First-principles data

- Au/Pd(100) grown at 330 K with a flux of 0.003 ML s⁻¹: VASP (PBE) activation energy for terrace diffusion 0.601 eV, step-down diffusion barrier 0.497 eV, log₁₀ of the surface density of islands in 1/cm² 12.19, exposed seed fraction at a nominal coverage of 1 ML 1.38 %, fraction of atoms intermixed into the seed by exchange 0.0 %